Simulation summary

In4AsPSb2 (space group Cm), +2.4% shear strain between [010] and [100]; r2SCAN meta-GGA; energy difference ΔE with respect to the unstrained lattice: 1.130 meV per atom; σ_shear: 0.486 GPa
BaCaIrAgN (space group Imma), -0.5% biaxial strain in the (001) plane; BEEF-vdW; atomic volume: 23 Å³ per atom